DFT results

compound	symmetry	system	functional	remark	result
CCl4	I-42m, #121	-	DFT-LDA	-	mh* (harmonic average over directions) 1.488 m0
BeZn5S4Te2	P3m1	-	DFT (PBEsol)	-	mh* (harmonic average over directions) 0.284 m0
ordered CsAl0.5Ga0.5C2O6	P-1, #2	-	DFT (PBEsol)	doubtful	mh* (harmonic average over directions) 4.815 m0
InPbIO6	P312, #149	-	r2SCAN meta-GGA	-	mh* (harmonic average over directions) 0.684 m0; Voigt–Reuss–Hill shear modulus 37.34 GPa; Hill-averaged Young's modulus 99.05 GPa; elastic constant C11 196.2 GPa; elastic constant C12 115.2 GPa
NaAuO2	Cmcm, #63	under uniaxial strain of +3% in the [010] direction	r2SCAN meta-GGA	doubtful	mh* (harmonic average over directions) 2.112 m0
CsCu2P	I41/amd	at 0.5 GPa	HSE06 hybrid DFT	doubtful	mh* (harmonic average over directions) 0.864 m0
ordered Hf0.5Zr0.5SiO4	Cm, #8	cell parameters taken from HfZrTi2O8	r2SCAN meta-GGA	-	mh* (harmonic average over directions) 2.878 m0
RbZnSeH	R-3m, #166	-	DFT-LDA	-	mh* (harmonic average over directions) 0.503 m0
In4SiO8	C2/m	-	mBJ	doubtful	mh* (harmonic average over directions) 6.668 m0
C8H16N2O8S2	P-1	at 4.5 GPa	r2SCAN+D3(BJ)	doubtful	mh* (harmonic average over directions) 5.839 m0
LuNbO4	I41/amd, #141	-	WC	-	mh* (harmonic average over directions) 1.466 m0
Li4SrAs2	R-3m, #166	-	WC	-	mh* (harmonic average over directions) 0.338 m0
C2H6Zn	P21/c	at 8 GPa	TASK	-	mh* (harmonic average over directions) 1.427 m0
Zr2PtS2Se4	P3m1	-	MS-PBEl	-	mh* (harmonic average over directions) 0.286 m0
AlNbO4	P2/c, #13	-	TASK	doubtful	mh* (harmonic average over directions) 2.027 m0
SnC	R3m, #160	-	LAK	-	mh* (harmonic average over directions) 0.253 m0
Mg4CdBeS6	P2/m, #10	-	SCAN	-	mh* (harmonic average over directions) 0.689 m0
IBr3	P-1, #2	P = 1 GPa	DFT-LDA	-	mh* (harmonic average over directions) 1.727 m0
ordered Sr0.5Ca0.5SO4	R-3, #148	under uniaxial strain of +1.6% in the [0001] direction	DFT (PBEsol)	-	mh* (harmonic average over directions) 2.597 m0; ΔE vs. the undeformed cell 0.293 meV per atom; uniaxial normal stress (compression negative) 0.723 GPa
InSbF6	R-3, #148	-	mBEEF	-	mh* (harmonic average over directions) 3.766 m0
C4H5N3O5	P-1, #2	P = 1 GPa	rVV10	doubtful	mh* (harmonic average over directions) 3.180 m0
hexagonal La2O3	P-3m1, #164	under +3% shear between [1-100] and [0001]	PBEsol+D3(BJ)	doubtful	mh* (harmonic average over directions) 1.439 m0
Zn2CrAl3O8	R-3m, #166	-	PBEsol+U	doubtful	mh* (harmonic average over directions) 4.886 m0
layered perovskite Sr2TiO4	-	+0.5% (001) biaxial strain	vdW-DF-cx	-	mh* (harmonic average over directions) 1.450 m0; ΔE vs. the undeformed cell 0.454 meV per atom; direction-averaged in-plane stress σip (positive for tension) 1.369 GPa
HfPtS4	P1	-	rev-vdW-DF2	doubtful	mh* (harmonic average over directions) 1.008 m0
CsZnP	P-6m2, #187	under uniaxial strain of -1.6% in the [1-100] direction	r2SCAN+D3(BJ)	-	mh* (harmonic average over directions) 0.279 m0; ΔE vs. the undeformed cell 2.177 meV per atom; uniaxial normal stress (compression negative) -1.565 GPa
C5H5Cl3Ti	P21/m	at 2 GPa	r2SCAN meta-GGA	doubtful	mh* (harmonic average over directions) 3.977 m0
CH3F	P21/c, #14	-	HSE06+D3(BJ)	doubtful	mh* (harmonic average over directions) 2.747 m0
GeH3Cl	Cmc21, #36	P = 1 GPa	r2SCAN+D3(BJ)-ATM	doubtful	mh* (harmonic average over directions) 1.227 m0
Y3TaO7	Cmcm, #63	under +6.75% shear between [001] and [100]	DFT (PBEsol)	-	mh* (harmonic average over directions) 1.874 m0; ΔE vs. the undeformed cell 18.35 meV per atom; shear stress τ 6.705 GPa
C6Al2Cl10N2S4	P-1, #2	under uniaxial strain of -1% in the [001] direction	rVV10	-	mh* (harmonic average over directions) 2.452 m0; ΔE vs. the undeformed cell 0.061 meV per atom; uniaxial normal stress (compression negative) -0.063 GPa
Ga4Y3N7	R3m, #160	-	r2SCAN meta-GGA	-	mh* (harmonic average over directions) 0.557 m0